According to r2SCAN+rVV10, a (11$\bar{2}$0)-oriented surface of HgCd$_2$Te$_3$ (P3m1) has an ionization potential of 5.34 eV.

At the r2SCAN level, a (001)-oriented surface of LiBeAs (P4/nmm) shows an ionization potential of 3.27 eV.